DFT results

Y2LuAlO6 [R-3], +2% biaxial strain in the (10-10) plane, other dimensions held by HSE06+BSE → refractive index at 589 nm with excitons 2.077